{"compound": "InGaS2", "system": "freestanding sheet", "method": "HSE06@PBE", "remark": "doubtful", "ionization potential [eV]": 7.0}
{"compound": "tantalum(IV) sulfide (TaS2)", "system": "freestanding sheet, untwisted bilayer, S over a subsurface S site of the other layer", "method": "rev-vdW-DF2", "vacuum work function [eV]": 5.3}
{"compound": "orthorhombic PtAu", "space_group": "Cmme", "system": "m/n superlattice, m = 4, n = 4", "method": "MACE-MPA-0 (machine-learned potential)", "atomic volume [Å³ per atom]": 17}
{"compound": "trigonal AlBNAs", "space_group": "P3m1", "method": "MACE-MPA-0 (machine-learned potential)", "bulk modulus B [GPa]": 118}
{"compound": "tetragonal Ba2TiRuO6", "space_group": "P4/mmm", "method": "DFT-LDA", "calculated bandgap energy [eV]": 0.0}
{"compound": "orthorhombic FeCoB2", "space_group": "Pmn21", "method": "MACE-MPA-0 (machine-learned potential)", "shear modulus (VRH average) [GPa]": 156.3, "VRH Young's modulus [GPa]": 390.8}
{"compound": "body-centered cubic vanadium", "method": "revPBE", "electronic density of states near the Fermi level (within about 0.4 eV) [states/eV per atom]": 1.573, "ħω_p (directional average) [eV]": 8.396, "product of resistivity and electron mean free path, averaged over directions [10⁻¹⁶ Ω m²]": 3.378, "experimental value": "plasma energy 4.92 eV (from infrared Drude fit, optical)"}
{"compound": "niobium disulphide (NbS2)", "system": "freestanding sheet, two monolayers stacked with a 180° twist, sulfur above niobium", "method": "PBE+D3(BJ)", "lattice constant a [angstrom]": 3.307, "mean nearest-neighbor separation [angstrom]": 2.467, "vertical height h between the lowest and highest atoms [angstrom]": 9.133, "centre-to-centre interlayer spacing [angstrom]": 5.998}